Calculated properties

Pt5 Sr1 (P6/mmm, no. 191), under biaxial strain of +2.4% in the (10-10) plane
functional: HSE
calculated bandgap energy: 0.0 eV